DFT results

alpha-palladium(II) chloride; r2SCAN meta-GGA; density: 4.01 g/cm³; energy above competing phases: 31 meV/atom; cohesive energy: 2.87 eV/atom [experiment: density 4 g/cm³ (rhombic); PdCl2 (phase not stated): cohesive energy 2.83 eV per atom (heats of formation)]
titanium diberyllide [P6/mmm]; r2SCAN meta-GGA; bulk modulus: 130 GPa
RbVF6 [F-43m]; HSE06 hybrid DFT; calculated least direct gap: 5.23 eV
lithium indium chloride [C2]; r2SCAN+rVV10; formation energy: -1.84 eV per atom
PtPS [C2/c]; r2SCAN+rVV10; density: 7.78 g/cm³; energy above competing phases: 7 meV/atom; cohesive energy: 4.86 eV/atom
orthorhombic CaVO3 [Pnma], bands: r2scan, kelvin: 600; r2SCAN+DMFT on the frontier bands at 600 K, paramagnetic; paramagnet's gap by DMFT on the frontier bands: 0.0 eV
Na2C2 [I4/mmm]; r2SCAN meta-GGA; formation energy: 0.17 eV per atom [experiment: Na2C2 (I41/acd): formation enthalpy 17.18 kJ/mol, or 0.04451 eV/atom (298 K)]
LuZr2SbO4 [P4/mmm]; r2SCAN meta-GGA; density: 7.65 g/cm³; cohesive energy: 6.78 eV/atom; states at Fermi level: 0.219 per eV per atom